First-principles data

We ran GGA-PBEsol on CuO [P42/mmc] (-1.2% uniaxial strain along [001]) and found that its ρλ perpendicular to the c-axis is 15.63 10⁻¹⁶ Ω m², its (ρλ)_c is 8.024 10⁻¹⁶ Ω m², its energy relative to the unstrained structure is 1.114 meV per atom and its applied uniaxial stress (σ > 0 for tension) is -2.842 GPa.

We ran GGA-PBEsol on AuSb [P63/mmc] and found that its ρλ perpendicular to the c-axis is 9.776 10⁻¹⁶ Ω m² and its (ρλ)_c is 8.399 10⁻¹⁶ Ω m².

We ran GGA-PBEsol on ZrAuIn [P63/mmc] and found that its ρλ perpendicular to the c-axis is 20.25 10⁻¹⁶ Ω m², its (ρλ)_c is 24.14 10⁻¹⁶ Ω m², its ν (Hill average) is 0.369, its polycrystalline longitudinal sound velocity is 3.937 km/s, its speed of sound (shear waves, polycrystal) is 1.795 km/s and its Debye temperature from elastic wave velocities is 222.1 K.

We ran r²SCAN on tetragonal TiCoAgCu [P4mm] (pressurized to 4 GPa) and found that its ρλ perpendicular to the c-axis is 10.34 10⁻¹⁶ Ω m² and its (ρλ)_c is 12.01 10⁻¹⁶ Ω m².

When tetragonal ScZnAg2 [P4mm] (cell parameters taken from ScAuAg2) is calculated with r²SCAN, the ρλ perpendicular to the c-axis is 12.14 10⁻¹⁶ Ω m² and the (ρλ)_c is 11.49 10⁻¹⁶ Ω m².

When tetragonal TiCoAl [I4mm] is calculated with r2SCAN+rVV10, the ρλ perpendicular to the c-axis is 12.38 10⁻¹⁶ Ω m² and the (ρλ)_c is 14.44 10⁻¹⁶ Ω m².

We ran GGA-PBEsol on trigonal LaScPt2Ge2 [P-3m1] and found that its ρλ perpendicular to the c-axis is 18.59 10⁻¹⁶ Ω m², its (ρλ)_c is 18.48 10⁻¹⁶ Ω m², its ν (Hill average) is 0.304, its polycrystalline longitudinal sound velocity is 4.394 km/s, its speed of sound (shear waves, polycrystal) is 2.333 km/s and its Debye temperature from elastic wave velocities is 289.1 K.

We ran GGA-PBEsol on trigonal Pd2AuIn2 [P3m1] and found that its ρλ perpendicular to the c-axis is 9.341 10⁻¹⁶ Ω m², its (ρλ)_c is 17.05 10⁻¹⁶ Ω m², its ν (Hill average) is 0.397, its polycrystalline longitudinal sound velocity is 3.771 km/s, its speed of sound (shear waves, polycrystal) is 1.556 km/s and its Debye temperature from elastic wave velocities is 196.9 K.

When tetragonal HfZr2Ag [P4/mmm] is calculated with GGA-PBEsol, the ρλ perpendicular to the c-axis is 13.77 10⁻¹⁶ Ω m², the ν (Hill average) is 0.309, the polycrystalline longitudinal sound velocity is 4.345 km/s, the speed of sound (shear waves, polycrystal) is 2.286 km/s and the Debye temperature from elastic wave velocities is 277.4 K.

We ran r²SCAN on tetragonal ZrAl2Si [I4/mmm] and found that its ρλ perpendicular to the c-axis is 14.57 10⁻¹⁶ Ω m² and its (ρλ)_c is 10.82 10⁻¹⁶ Ω m².

When hexagonal HfMgB4 [P6/mmm] ((1+1) SL) is calculated with GGA-PBEsol, the ρλ perpendicular to the c-axis is 21.51 10⁻¹⁶ Ω m², the (ρλ)_c is 15.10 10⁻¹⁶ Ω m², the ν (Hill average) is 0.194, the polycrystalline longitudinal sound velocity is 7.381 km/s, the speed of sound (shear waves, polycrystal) is 4.549 km/s and the Debye temperature from elastic wave velocities is 700.1 K.

When hexagonal HfZnIn [P63/mmc] is calculated with GGA-PBEsol, the ρλ perpendicular to the c-axis is 38.77 10⁻¹⁶ Ω m², the (ρλ)_c is 10.65 10⁻¹⁶ Ω m², the ν (Hill average) is 0.251, the polycrystalline longitudinal sound velocity is 4.336 km/s, the speed of sound (shear waves, polycrystal) is 2.499 km/s and the Debye temperature from elastic wave velocities is 311.9 K.

When rhombohedral Zr2CO [R-3m] (uniaxially strained by +1% along [0001]) is calculated with GGA-PBEsol, the ρλ perpendicular to the c-axis is 9.071 10⁻¹⁶ Ω m², the (ρλ)_c is 23.48 10⁻¹⁶ Ω m², the energy relative to the unstrained structure is 0.864 meV per atom and the applied uniaxial stress (σ > 0 for tension) is 2.400 GPa.

We ran GGA-PBEsol on trigonal Ta3VN2 [P3m1] and found that its ρλ perpendicular to the c-axis is 10.56 10⁻¹⁶ Ω m², its (ρλ)_c is 11.04 10⁻¹⁶ Ω m², its ν (Hill average) is 0.294, its polycrystalline longitudinal sound velocity is 5.732 km/s, its speed of sound (shear waves, polycrystal) is 3.096 km/s and its Debye temperature from elastic wave velocities is 443.0 K.

We ran optPBE-vdW on hexagonal YZnP [P-6m2] and found that its ρλ perpendicular to the c-axis is 76.18 10⁻¹⁶ Ω m² and its (ρλ)_c is 50.22 10⁻¹⁶ Ω m².

When rhombohedral AlB [R-3m] is calculated with r2SCAN-L, the ρλ perpendicular to the c-axis is 7.315 10⁻¹⁶ Ω m² and the (ρλ)_c is 8.348 10⁻¹⁶ Ω m².

When tetragonal NbRu3 [I4/mmm] is calculated with r²SCAN, the ρλ perpendicular to the c-axis is 5.684 10⁻¹⁶ Ω m², the (ρλ)_c is 5.423 10⁻¹⁶ Ω m² and the relative energy vs. the P63/mmc polymorph is 50.32 meV per atom.

We ran r²SCAN on NbZrCN [R3m] and found that its ρλ perpendicular to the c-axis is 8.000 10⁻¹⁶ Ω m² and its (ρλ)_c is 14.20 10⁻¹⁶ Ω m².

When trigonal barium disilicide is calculated with GGA-PBEsol, the ρλ perpendicular to the c-axis is 18.51 10⁻¹⁶ Ω m² and the (ρλ)_c is 25.22 10⁻¹⁶ Ω m².

When hexagonal RuRh [P-6m2] is calculated with GGA-PBEsol, the ρλ perpendicular to the c-axis is 4.699 10⁻¹⁶ Ω m² and the (ρλ)_c is 5.135 10⁻¹⁶ Ω m².

We ran r²SCAN on tetragonal InGaAsSb [P4mm] and found that its ρλ perpendicular to the c-axis is 11.99 10⁻¹⁶ Ω m² and its (ρλ)_c is 63.17 10⁻¹⁶ Ω m².

When Ag2SnSb [R-3m] is calculated with r²SCAN (remark: doubtful: it relaxed to a cell whose proportions differ from the given one's by over 8%), the ρλ perpendicular to the c-axis is 11.40 10⁻¹⁶ Ω m² and the (ρλ)_c is 8.208 10⁻¹⁶ Ω m².

We ran SOGGA on hcp cadmium metal and found that its ρλ perpendicular to the c-axis is 12.46 10⁻¹⁶ Ω m² and its (ρλ)_c is 10.81 10⁻¹⁶ Ω m².

When tetragonal MoAuAl [I4mm] (cell parameters taken from NbAuAl) is calculated with r²SCAN, the ρλ perpendicular to the c-axis is 10.81 10⁻¹⁶ Ω m² and the (ρλ)_c is 24.14 10⁻¹⁶ Ω m².